## Si substituting for Mo at the asymmetric 60° grain boundary (-9 3 4)/(-5 -1 20) in C11b MoSi2, lowest-energy configuration found, 1.66 antisites/nm²
LAK + Landauer transport results
remark: the same calculation in r2SCAN missed its lab check on pure metals' clean boundaries; sensitive to the cell, as the crystal has few channels; may not be converged
ASR (area-specific resistance): 128 fΩ m²
mean electron reflection probability for incidence from the (-9 3 4) grain: 93.1 %
mean electron reflection probability for incidence from the (-5 -1 20) grain: 94.0 %
Landauer conductance per unit area: 0.007281 ×10¹⁵ S/m²

## amorphous InGaZnO4 (cooled at 3 K/ps), O atom (bonded to 1 In and 3 Zn; 3.58 Å from the defect) at an O vacancy holding two H (charge +2; as one H on metal and a hydroxyl; the missing O was bonded to 1 In, 1 Ga and 2 Zn; nearest metals Ga at 1.9 Å, Zn at 2.1 Å, Zn at 2.5 Å, In at 2.6 Å and Ga at 3.5 Å)
HSE06 on r2SCAN geometries results
remark: such values missed their lab check; a learned potential made the glass; includes a lasting rearrangement of the glass
¹⁷O QCC (C_Q): -1.13 MHz